electron-impact dissociative attachment of TaO(OH)2 gas forming Ta(OH)2 and O⁻ by B2GP-PLYP-D3(BJ)//ωB97X-D3(BJ) (remark: not checked against measurements; a ground state's spin is unsure; spin-contaminated) -> thermochemical threshold at 0 K 6.60 eV
gas-phase negative ion formation via e⁻ + WOS → WS⁻ + O by CCSD(T)//ωB97X-D3(BJ) (remark: not checked against measurements; some of this molecule's thresholds have a large triples correction; a ground state's spin is unsure) -> thermochemical threshold at 0 K 5.43 eV
gas-phase ion-pair process e⁻ + Hf(GeH3)Cl3 → HfCl3⁺ + GeH3⁻ + e⁻ by ωB97M-V//ωB97X-D3(BJ) (remark: not checked against measurements) -> thermochemical threshold at 0 K 8.76 eV
electron-impact dissociative attachment of SeH(SH) gas forming Se(SH) and H⁻ by CCSD(T)//ωB97X-D3(BJ) (remark: not checked against measurements) -> thermochemical threshold at 0 K 2.14 eV
gas-phase dissociative electron attachment e⁻ + Sb(SiMe3)3 → Sb(SiMe3)2 + SiMe3⁻ by r2SCAN-D4//ωB97X-D3(BJ) (remark: not checked against measurements) -> thermochemical threshold at 0 K 1.87 eV
electron-impact dissociative attachment of CF3CH2I gas forming CF3CHI and H⁻, parent molecule: 1,1,1-trifluoro-2-iodoethane by CCSD(T)//ωB97X-D3(BJ) (remark: not checked against measurements) -> thermochemical threshold at 0 K 3.54 eV
gas-phase dissociative ionization e⁻ + SiH2=NH → SiH2 + NH⁺ + 2 e⁻, parent molecule: silanimine by B2GP-PLYP-D3(BJ)//ωB97X-D3(BJ) (remark: not checked against measurements; a ground state's spin is unsure) -> thermochemical threshold at 0 K 18.19 eV
the gas-phase dissociative ionization e⁻ + GaMe(OiPr) → GaMe + OiPr⁺ (rearranged) + 2 e⁻ by CCSD(T)//ωB97X-D3(BJ) (remark: not checked against measurements) -> thermochemical threshold at 0 K 8.08 eV
Sn(OH)2 + Cl⁺ + 2e⁻ channel in the electron ionization of gas-phase SnCl(OH)2 by B2GP-PLYP-D3(BJ)//ωB97X-D3(BJ) (remark: not checked against measurements) -> thermochemical threshold at 0 K 14.60 eV
fragmentation of an isolated CoCl(CO)2 molecule into CoCl(CO)⁻ and CO upon electron attachment by B2GP-PLYP-D3(BJ)//ωB97X-D3(BJ) (remark: not checked against measurements) -> thermochemical threshold at 0 K -0.32 eV
the gas-phase ion-pair formation e⁻ + Zr(OMe)4 → Zr(OMe)3⁺ + OCH3⁻ + e⁻ by ωB97M-V//ωB97X-D3(BJ) (remark: not checked against measurements) -> thermochemical threshold at 0 K 9.23 eV
the gas-phase dissociative electron attachment e⁻ + SbCl2(SMe) → SbCl(SMe) + Cl⁻ by r2SCAN-D4//ωB97X-D3(BJ) (remark: not checked against measurements) -> thermochemical threshold at 0 K -0.18 eV
BF2 + Br⁺ + 2e⁻ channel in the electron ionization of gas-phase BF2Br by B2GP-PLYP-D3(BJ)//ωB97X-D3(BJ) (remark: not checked against measurements) -> thermochemical threshold at 0 K 15.99 eV
gas-phase ion-pair formation e⁻ + AlCl2(dmp) → AlCl2⁻ + dmp⁺ (rearranged) + e⁻, dmp: 3-dimethylaminopropyl by r2SCAN-D4//ωB97X-D3(BJ) (remark: not checked against measurements) -> thermochemical threshold at 0 K 7.48 eV
TeI + I⁺ + 2e⁻ channel in the electron ionization of gas-phase TeI2 by CCSD(T)//ωB97X-D3(BJ) (remark: not checked against measurements) -> thermochemical threshold at 0 K 11.70 eV
the gas-phase dissociative ionization e⁻ + SiH2(NiPr2) → SiH2⁺ + NiPr2 + 2 e⁻ by PBE0-D3(BJ)//ωB97X-D3(BJ) (remark: not checked against measurements) -> thermochemical threshold at 0 K 11.95 eV
gas-phase dissociative electron attachment e⁻ + Ti(OMe)3 → Ti(OMe)2 + OCH3⁻ by ωB97M-V//ωB97X-D3(BJ) (remark: not checked against measurements) -> thermochemical threshold at 0 K 3.08 eV
gas-phase dissociative ionization e⁻ + α-terpinene → C10H15⁺ (SMILES C[C](C)C1=CC=C(C)CC1) + H + 2 e⁻, parent molecule: 1-isopropyl-4-methyl-1,3-cyclohexadiene by ωB97M-V//ωB97X-D3(BJ) -> thermochemical threshold at 0 K 9.36 eV
gas-phase dissociative electron attachment e⁻ + SiMe2(iPr) → SiMe(iPr) + CH3⁻ by r2SCAN-D4//ωB97X-D3(BJ) (remark: not checked against measurements) -> thermochemical threshold at 0 K 2.94 eV
electron-impact dissociative attachment of CH3CHF gas forming CH3CF and H⁻, parent molecule: 1-fluoroethyl radical by r2SCAN-D4//ωB97X-D3(BJ) (remark: not checked against measurements) -> thermochemical threshold at 0 K 3.32 eV
gas-phase dissociative ionization e⁻ + Hmmp → mmp + H⁺ + 2 e⁻, parent molecule: 1-methoxy-2-methyl-2-propanol, mmp: 1-methoxy-2-methyl-2-propoxyl radical by r2SCAN-D4//ωB97X-D3(BJ) -> thermochemical threshold at 0 K 17.82 eV
the gas-phase dissociative electron attachment e⁻ + SiBr(OMe)3 → Si(OMe)3 + Br⁻ by ωB97M-V//ωB97X-D3(BJ) (remark: not checked against measurements) -> thermochemical threshold at 0 K 1.21 eV
the gas-phase ion-pair formation e⁻ + SiF2(OSiH3) → SiF2⁻ + SiH3O⁺ (rearranged) + e⁻ by r2SCAN-D4//ωB97X-D3(BJ) (remark: not checked against measurements) -> thermochemical threshold at 0 K 9.67 eV
dissociative electron ionisation of an isolated Ti(NCO)4 molecule into Ti(NCO)3⁺, neutral NCO and 2 outgoing electrons by r2SCAN-D4//ωB97X-D3(BJ) (remark: not checked against measurements) -> thermochemical threshold at 0 K 12.28 eV
the gas-phase dissociative electron attachment e⁻ + TiCl2(NMe2) → TiCl(NMe2)⁻ + Cl by CCSD(T)//ωB97X-D3(BJ) (remark: not checked against measurements; a ground state's spin is unsure; spin-contaminated) -> thermochemical threshold at 0 K 4.23 eV
the gas-phase dissociative electron attachment e⁻ + In(OAc) → In⁻ + OAc by r2SCAN-D4//ωB97X-D3(BJ) (remark: not checked against measurements; an atom's spin-orbit lowering may be too small) -> thermochemical threshold at 0 K 3.64 eV
gas-phase NCO⁺ formation via e⁻ + SnCl3(NCO) → SnCl3 + NCO⁺ + 2e⁻ by ωB97M-V//ωB97X-D3(BJ) (remark: not checked against measurements) -> thermochemical threshold at 0 K 15.14 eV
gas-phase dissociative electron attachment e⁻ + GaMe2(NiPr2) → GaMe2 + NiPr2⁻ by r2SCAN-D4//ωB97X-D3(BJ) (remark: not checked against measurements) -> thermochemical threshold at 0 K 2.43 eV
GaH3⁻ formation from gaseous GaH3(PH3) by electron-induced dipolar dissociation with loss of PH3⁺ by PBE0-D3(BJ)//ωB97X-D3(BJ) (remark: not checked against measurements) -> thermochemical threshold at 0 K 9.91 eV
the gas-phase dissociative ionization e⁻ + MgCl(NHtBu) → Mg(NHtBu) + Cl⁺ + 2 e⁻ by B2GP-PLYP-D3(BJ)//ωB97X-D3(BJ) (remark: not checked against measurements) -> thermochemical threshold at 0 K 17.70 eV
gas-phase dissociative ionization e⁻ + Mg(NH2)(NEt2) → Mg(NH2) + NEt2⁺ (rearranged) + 2 e⁻ by B2GP-PLYP-D3(BJ)//ωB97X-D3(BJ) (remark: not checked against measurements) -> thermochemical threshold at 0 K 8.11 eV
the gas-phase dissociative electron attachment e⁻ + GeMe(NH2)3 → Ge(NH2)3 + CH3⁻ by CCSD(T)//ωB97X-D3(BJ) (remark: not checked against measurements) -> thermochemical threshold at 0 K 3.35 eV